Computed values

The initial uptake of MoCl5 after the inhibitor butanal (100 Pa; a layer with a one-molecule gap in each cell wherever it stays) on clean Mo(110) vs. amorphous TiO$_2$ with 4.1 OH/nm² (precursor pressure at the surface 10 Pa) was studied in transition-state theory on optB88-vdW//r2SCAN+rVV10 (no better than guessing on published processes) (remark: r2SCAN+rVV10 missed its lab check on sticking probabilities; first steps on ideal surfaces, not a film's selectivity; one patch of a glass that a learned potential made; the limits are for a further step that takes 1 s or no time; this approach missed its lab check on selectivity; uptake on Mo(110) is rough; uptake on TiO2 is rough), where its lower limit of log_10[R$_{uptake}$(Mo(110))/R$_{uptake}$(TiO$_2$)] at 250 °C equals -2.9, its lower limit of log_10[R$_{uptake}$(Mo(110))/R$_{uptake}$(TiO$_2$)] at 400 °C equals -3.9, its lower limit of log_10[R$_{uptake}$(Mo(110))/R$_{uptake}$(TiO$_2$)] at 550 °C equals -4.5, its upper limit of log10 of the uptake rate on Mo(110) over that on TiO$_2$ at 250 °C equals 0.0, its upper limit of log10 of the uptake rate on Mo(110) over that on TiO$_2$ at 400 °C equals 0.2 and its upper limit of log10 of the uptake rate on Mo(110) over that on TiO$_2$ at 550 °C equals 0.8.